[r2SCAN+rVV10] cubic CuAl3(111) surface (space group Pm-3m), 4.5 Å thick film: work function Φ = 4.4 eV